Computed values

[r2SCAN+U] inverse trirutile Cr2TeO6: magnetic moment per atom = 0.0 μB/atom
[r2SCAN] BaSr2CaZn in P4/mmm: magnetic moment per atom = 0.0 μB/atom
[r2SCAN] triclinic AlNa3F7 in P-1: magnetic moment per atom = 0.1 μB/atom
[r2SCAN+U+rVV10] monoclinic HfFeBr6 in C2/c: magnetic moment per atom = 0.0 μB/atom
[r2SCAN+U] rhombohedral BaNi3C4O12 in R32: magnetic moment per atom = 0.0 μB/atom
[r2SCAN+rVV10] triclinic ReTe2Cl12 in P-1: magnetic moment per atom = 0.0 μB/atom
[r2SCAN] tetragonal RhCuSr2O6 in I4/m: magnetic moment per atom = 0.4 μB/atom
[r2SCAN] tetragonal Zn4Pd3Co in P4/mmm: magnetic moment per atom = 0.0 μB/atom